Computed values

When WRh in P4/mmm is calculated with r²SCAN, the volume is 14.6 Å³/atom.
We ran GGA-PBE on ScNbVMo in Pm (ε_[100] = +2.25%, uniaxial) and found that its volume is 17.2 Å³/atom.